Q: What does DFT-r2SCAN give for WC-type molybdenum monophosphide ([11-20] axis strained uniaxially by -1.5%)?
A: The DOS within ~0.2 eV of E_F is 0.361 states/eV per atom, the average Fermi velocity is 6.550 10⁵ m/s, the direction-averaged Drude plasma frequency is 5.569 eV, the mean ρ_0 × λ over crystal directions is 11.36 10⁻¹⁶ Ω m², the strain energy is 3.133 meV per atom and the uniaxial stress (tension positive) is -4.680 GPa.

Q: What does DFT-PBEsol give for B2 RuTi (Pm-3m, no. 221)?
A: The DOS within ~0.2 eV of E_F is 0.268 states/eV per atom, the average Fermi velocity is 6.644 10⁵ m/s, the direction-averaged Drude plasma frequency is 4.964 eV and the mean ρ_0 × λ over crystal directions is 14.55 10⁻¹⁶ Ω m².

Task: estimate the DFT-r2SCAN result for TaGa3 (I4/mmm).
Answer: DOS within ~0.2 eV of E_F 0.158 states/eV per atom, average Fermi velocity 3.870 10⁵ m/s, direction-averaged Drude plasma frequency 2.462 eV, c-axis unscreened plasma energy 2.431 eV, mean ρ_0 × λ over crystal directions 43.20 10⁻¹⁶ Ω m² and product of resistivity and electron mean free path in the ab plane 46.91 10⁻¹⁶ Ω m²

Q: What does DFT-PBEsol give for K2WCl6 (Fm-3m)?
A: The DOS within ~0.2 eV of E_F is 1.084 states/eV per atom, the Voigt–Reuss–Hill shear modulus is 8.47 GPa, the E_VRH is 21.84 GPa, the elastic constant C11 is 25.14 GPa, the elastic constant C12 is 13.37 GPa and the elastic constant C44 is 10.80 GPa.

Q: What does DFT-PBEsol give for rutile-type iridium(IV) oxide (under 6 GPa)?
A: The DOS within ~0.2 eV of E_F is 0.459 states/eV per atom, the direction-averaged Drude plasma frequency is 4.016 eV, the Drude plasma frequency for light polarized in the basal plane is 4.330 eV, the c-axis unscreened plasma energy is 3.299 eV, the mean ρ_0 × λ over crystal directions is 11.74 10⁻¹⁶ Ω m² and the product of resistivity and electron mean free path in the ab plane is 10.53 10⁻¹⁶ Ω m².

Task: estimate the DFT-PBE result for B2 cobalt monoaluminide ([110] axis strained uniaxially by +1.5%).
Answer: DOS within ~0.2 eV of E_F 0.429 states/eV per atom, strain energy 2.531 meV per atom and uniaxial stress (tension positive) 4.540 GPa

Q: What does DFT-PBEsol give for tetragonal WTaGe4 (P4/mmm, no. 123) (keeping the TaWSi4 lattice)?
A: The DOS within ~0.2 eV of E_F is 0.236 states/eV per atom, the direction-averaged Drude plasma frequency is 4.212 eV, the Drude plasma frequency for light polarized in the basal plane is 4.806 eV, the c-axis unscreened plasma energy is 2.648 eV, the mean ρ_0 × λ over crystal directions is 19.15 10⁻¹⁶ Ω m² and the product of resistivity and electron mean free path in the ab plane is 14.85 10⁻¹⁶ Ω m².

Q: What does DFT-PBE give for hexagonal ScP2 (P6/mmm, no. 191)?
A: The DOS within ~0.2 eV of E_F is 0.472 states/eV per atom and the average Fermi velocity is 8.104 10⁵ m/s.

Q: What does PBE+SOC give for hexagonal GaTi2 (P63/mmc, no. 194) (-4.5% (0001) biaxial strain, out-of-plane dimension fixed)?
A: The DOS within ~0.2 eV of E_F is 0.936 states/eV per atom.

Task: estimate the DFT-PBEsol result for beta-ZnNi (Pm-3m, no. 221) (keeping the NiAl lattice).
Answer: DOS within ~0.2 eV of E_F 0.586 states/eV per atom, average Fermi velocity 4.473 10⁵ m/s and largest on-site spin moment 0.000 μ_B

Q: What does PW91 give for A15 Ta3Si?
A: The DOS within ~0.2 eV of E_F is 1.052 states/eV per atom.

Q: What does DFT-PBEsol give for cubic PbGe (F-43m, no. 216)?
A: The DOS within ~0.2 eV of E_F is 0.170 states/eV per atom, the average Fermi velocity is 8.319 10⁵ m/s, the Voigt–Reuss–Hill shear modulus is 17.74 GPa, the E_VRH is 46.62 GPa, the elastic constant C11 is 58.91 GPa and the elastic constant C12 is 33.20 GPa.

Task: estimate the DFT-PBE result for face-centered cubic hafnium metal.
Answer: DOS within ~0.2 eV of E_F 1.416 states/eV per atom, average Fermi velocity 4.770 10⁵ m/s, direction-averaged Drude plasma frequency 6.563 eV and mean ρ_0 × λ over crystal directions 5.960 10⁻¹⁶ Ω m²

Q: What does DFT-PBEsol give for hexagonal CuLaSi (P63/mmc, no. 194) (remark: doubtful)?
A: The DOS within ~0.2 eV of E_F is 0.475 states/eV per atom.

Q: What does DFT-PBE give for GaAl2N2As (I-4m2)?
A: The DOS within ~0.2 eV of E_F is 0.145 states/eV per atom.

Q: What does DFT-r2SCAN give for trigonal Al2LaGe2 (P-3m1, no. 164)?
A: The DOS within ~0.2 eV of E_F is 0.349 states/eV per atom, the direction-averaged Drude plasma frequency is 4.362 eV, the Drude plasma frequency for light polarized in the basal plane is 5.180 eV, the c-axis unscreened plasma energy is 1.848 eV, the mean ρ_0 × λ over crystal directions is 18.65 10⁻¹⁶ Ω m² and the product of resistivity and electron mean free path in the ab plane is 13.55 10⁻¹⁶ Ω m².

Q: What does DFT-PBE give for tetragonal AlCuAgTi (P4mm, no. 99)?
A: The DOS within ~0.2 eV of E_F is 0.687 states/eV per atom and the average Fermi velocity is 3.631 10⁵ m/s.

Q: What does DFT-PBE give for tetragonal CuAlTi2 (P4mm, no. 99) (keeping the Ti2RuCu lattice) (remark: doubtful: the average over energy may be far from the value at the Fermi level itself, and can even change the other way)?
A: The DOS within ~0.2 eV of E_F is 1.000 states/eV per atom.

Q: What does DFT-PBEsol give for fluorite-type Sn2Pt?
A: The DOS within ~0.2 eV of E_F is 0.347 states/eV per atom, the average Fermi velocity is 8.803 10⁵ m/s, the direction-averaged Drude plasma frequency is 5.876 eV and the mean ρ_0 × λ over crystal directions is 13.92 10⁻¹⁶ Ω m².

Task: estimate the DFT (LDA) result for hexagonal Cu2La (P6/mmm, no. 191) (under 5 GPa).
Answer: DOS within ~0.2 eV of E_F 0.604 states/eV per atom and average Fermi velocity 5.353 10⁵ m/s

Task: estimate the DFT-PBEsol result for cubic yttrium hexaboride (Pm-3m, no. 221) (+4.5% (001) biaxial strain, out-of-plane dimension fixed).
Answer: DOS within ~0.2 eV of E_F 0.134 states/eV per atom, strain energy 55.02 meV per atom and average in-plane normal stress (+ tensile, − compressive) 18.38 GPa

Q: What does optB86b-vdW give for W2NbCN2 (P3m1)?
A: The DOS within ~0.2 eV of E_F is 0.330 states/eV per atom.

Task: estimate the DFT-PBE result for tetragonal Pd2CaGe2 (I4/mmm, no. 139).
Answer: DOS within ~0.2 eV of E_F 0.528 states/eV per atom

Task: estimate the LDA (VWN)+SOC result for orthorhombic TiAl2 (Immm, no. 71).
Answer: DOS within ~0.2 eV of E_F 0.977 states/eV per atom and average Fermi velocity 3.188 10⁵ m/s